- Ga-Zn-O in the amorphous phase (Ga:Zn at. ratio 1:1), Ga atom (bonded to 4 O; 3.15 Å from the defect) at an O vacancy (charge +2; the missing O was bonded to 2 Ga and 1 Zn; nearest metals Ga at 2.7 Å, Ga at 3.2 Å, Ga at 3.3 Å, Zn at 3.4 Å and Ga at 3.5 Å): LAK on r2SCAN geometries (remark: such values missed their lab check; a learned potential made the glass; includes a lasting rearrangement of the glass) C_Q(⁷¹Ga) 28.7 MHz
- In-Ga-O in the amorphous phase (In:Ga at. ratio 1:2), Ga atom (bonded to 4 O; 3.71 Å from the defect) at an O vacancy (charge 0; the missing O was bonded to 2 In and 1 Ga; nearest metals Ga at 1.5 Å, In at 1.8 Å, In at 2.3 Å, Ga at 3.4 Å and Ga at 3.4 Å): HSE06 on r2SCAN geometries (remark: such values missed their lab check; a learned potential made the glass) C_Q(⁷¹Ga) 23.1 MHz
- Ga-Zn-O in the amorphous phase (Ga:Zn at. ratio 2:1), Ga atom (bonded to 4 O; 3.51 Å from the defect) at interstitial H (charge -1; as a hydroxyl; nearest metals Ga at 2.4 Å, Zn at 2.7 Å, Ga at 2.8 Å, Ga at 3.0 Å and Ga at 3.0 Å): HSE06 on r2SCAN geometries (remark: such values missed their lab check; a learned potential made the glass; metals trap two of the electrons) C_Q(⁷¹Ga) 16.6 MHz
- non-crystalline In–Ga–Zn oxide with [In]:[Ga]:[Zn] = 1:4:1, Ga atom (bonded to 5 O at 1.83 to 2.17 Å) (the higher in coupling of 2 such), non-defective cell, melt-quench realization 7: r2SCAN with semicore states (remark: such values missed their lab check; a learned potential made the glass) C_Q(⁷¹Ga) 22.8 MHz
- amorphous In-Ga oxide (In:Ga = 1:5), Ga atom (bonded to 4 O; 3.72 Å from the defect) at interstitial H (charge +1; as a hydroxyl; nearest metals Ga at 2.4 Å, Ga at 2.6 Å, Ga at 2.7 Å, In at 2.8 Å and In at 2.9 Å): LAK on r2SCAN geometries (remark: such values missed their lab check; a learned potential made the glass) C_Q(⁷¹Ga) 32.5 MHz
- Ga-Zn-O in the amorphous phase (Ga:Zn at. ratio 5:1), Ga atom (bonded to 4 O; 3.79 Å from the defect) at an O vacancy holding one H (charge +1; as H on metal; the missing O was bonded to 3 Ga; nearest metals Ga at 1.9 Å, Ga at 2.0 Å, Ga at 2.3 Å, Ga at 3.4 Å and Ga at 3.4 Å): LAK on r2SCAN geometries (remark: such values missed their lab check; a learned potential made the glass) C_Q(⁷¹Ga) 8.1 MHz